Q: What does r²SCAN give for the (1 0 0) Ge2NSc2Ti2 surface [I4/mmm] (slab thickness = 4.0 Å)?
A: The work function φ is 3.28 eV.

Task: estimate the HSEsol result for neutral Mo on the Ni site (Mo(Ni)) (site 3 of 3) in MoNi7 [P-6m2] (supercell of 24 atoms).
Answer: DOS near EF (about ±0.4 eV) 0.675 states/eV per atom

Q: What does HSE06 give for BiSbAs2 [Pm]?
A: The DOS near EF (about ±0.4 eV) is 0.102 states/eV per atom.

Task: estimate the r2SCAN+SOC result for neutral Pd on the Ga site (Pd(Ga)) in ordered PdGa0.25Al0.75 [R3] (supercell of 32 atoms).
Answer: DOS near EF (about ±0.4 eV) 0.344 states/eV per atom

Q: What does r²SCAN give for the (11-20) surface of CoPd4Ni3 [P3m1] (5.3 Å film)?
A: The net spin moment is 0.74 μB/atom.

Q: What does r2SCAN+rVV10 give for Co2InU2 [P4/mbm]?
A: The DOS near EF (about ±0.4 eV) is 1.846 states/eV per atom.

Task: estimate the r²SCAN result for an Al atom occupying a Ru lattice site (Al(Ru)) in tetragonal SRO [I4/mcm] (x_Al = 25%).
Answer: lattice parameter a 5.463 Å, cell parameter along the c axis 7.874 Å, mean dopant–neighbour distance over the 6 closest atoms 1.914 Å and relative change in volume per atom -3.130 %

Q: What does PET-OMat-S (machine-learned potential) give for Pb4Se5Sn [Immm]?
A: The lowest ω_opt(Γ) (< 0 if imaginary) is -50.06 cm-1.

Q: What does PET-MAD-S 1.6 (machine-learned potential) give for a neutral N vacancy in epsilon-Ti2N [P42/mnm] (24-atom cell, Ti-rich)?
A: The ΔEf is 0.35 eV.

Task: estimate the GGA-PBEsol result for AsRhZr [F-43m].
Answer: me* 0.31 mₑ

Q: What does r²SCAN give for Sc2Zn [I4/mmm]?
A: The mean atomic volume is 20.9 Å³ per atom.

Q: What does r2SCAN+D3(BJ) give for a neutral vacancy on the Se sublattice (V(Se)) (next to 1 Hf and 2 Zr) in Hf3S4Se4Zr [P2/m] (supercell of 24 atoms) (remark: doubtful: the moment doesn't fit the electron count, so bands are partly filled on this k-mesh)?
A: The net μ_spin per cell is 1.768 μ_B and the highest spin moment of any atom is 0.264 μ_B.

Q: What does HSE06 give for Cd4ZnS4Te [I-4m2]?
A: The mean atomic volume is 26.0 Å³ per atom.

Task: estimate the rev-vdW-DF2 result for the (11-20) As2K2PbSn surface [P3m1] (slab thickness = 4.2 Å).
Answer: conduction band minimum below the vacuum level 2.69 eV

Task: estimate the GGA-PBEsol result for a Pt atom occupying a Cu lattice site (Pt(Cu)) in Au2CuIn2Sn [P-4m2] (1 out of 4).
Answer: DOS near EF (about ±0.4 eV) 0.386 states/eV per atom

Q: What does LDA give for the (11-20) C4Mo2TaW surface [P3m1] (slab thickness = 4.4 Å) (remark: doubtful: it includes the strain energy of another functional's geometry)?
A: The γ_surf is 3.93 J m⁻².

Task: estimate the optB86b-vdW result for a neutral vacancy on the Na sublattice (V(Na)) in FNa3Po [Pm-3m] (supercell size: 40 atoms, reference: pure elements) (remark: doubtful: it includes the strain energy of another functional's geometry).
Answer: ΔEf 2.11 eV

Task: estimate the r2SCAN+D3(BJ) result for a 2D slab of BrTeY [Pmmn] (1-layer slab).
Answer: computed lowest direct band-gap energy E_dir 1.940 eV

Q: What does HSE12s give for the (10-11) Ag2Mg6Pt surface [P-3m1] (slab thickness = 14.7 Å)?
A: The work function φ is 3.37 eV.

Q: What does r2SCAN+rVV10 give for B2CoMn [Pmc21]?
A: The DOS near EF (about ±0.4 eV) is 0.469 states/eV per atom, the degree of spin polarisation around EF is -41.00 % and the highest spin moment of any atom is 2.280 μ_B.

Task: estimate the r²SCAN result for Mn3Pd4Zn [I4/mmm].
Answer: DOS near EF (about ±0.4 eV) 0.291 states/eV per atom and highest spin moment of any atom 4.240 μ_B

Q: What does PET-OMAD-S+D3(BJ) (machine-learned potential) give for Sr2TeH2 [I4/mmm]?
A: The compression modulus is 40 GPa.

Q: What does GGA-PBEsol give for Cr2N5Zr3 [C2/m]?
A: The ΔEf is -1.31 eV atom⁻¹.

Task: estimate the LDA result for the (10-10) IrO6Ru2 surface [P-3m1] (slab thickness = 11.9 Å).
Answer: computed band gap 0.00 eV

Q: What does LDA give for a neutral Si-on-Ir antisite in IrNiGe2Si2 [R-3m] (24-atom cell, from the pure elements) (remark: doubtful: it includes the strain energy of another functional's geometry)?
A: The ΔEf is 1.68 eV.

Q: What does r²SCAN give for a neutral vacancy on the Al sublattice (V(Al)) (site 3 of 3) in Al3Rh4Ti [P4/mmm] (supercell size: 32 atoms, reference: pure elements)?
A: The ΔEf is 2.03 eV.

Task: estimate the vdW-DF3-opt2 result for a (100) film of PdCuGa (about 8 Å thick, with Pt for the outermost Cu) (remark: doubtful).
Answer: DOS near EF (about ±0.2 eV) 0.390 states/eV per atom

Q: What does HISS+SOC give for the (0 0 1) BRh2 surface [Pnnm] (slab thickness = 6.3 Å)?
A: The DOS near EF (about ±0.2 eV) is 0.479 states/eV per atom.

Q: What does r²SCAN give for a sheet of SnAt2 [P63mc] (1 layer)?
A: The me* is 0.20 mₑ.

Task: estimate the DD-RSH-CAM result for Ba2O7Ta2 [C2/m].
Answer: computed widest band gap in the vicinity of the Fermi level 7.733 eV and computed highest occupied to lowest unoccupied eigenvalue gap 7.733 eV

Q: What does r2SCAN+D3(BJ) give for the (11-20) AlAsC2Nb4 surface [P-6m2] (slab thickness = 4.8 Å)?
A: The DOS near EF (about ±0.2 eV) is 0.570 states/eV per atom.

Q: What does TM give for a neutral vacancy on the C sublattice (V(C)) (site 1 of 4) in C6NbTi5 [P2/m] (supercell size: 24 atoms, reference: pure elements) (remark: doubtful: it includes the strain energy of another functional's geometry)?
A: The ΔEf is 1.15 eV.